First-principles data

Compound  Space group  System  Functional  Near-Fermi-level density of states (DOS, window half-width ≈ 0.4 eV) [states/eV per atom]
PtAg7  Fm-3m  neutral N interstitial, 32-atom cell  optB88-vdW  0.281
La2AsTe  R-3m  neutral Te-on-As antisite, 28-atom cell  HSE12  0.320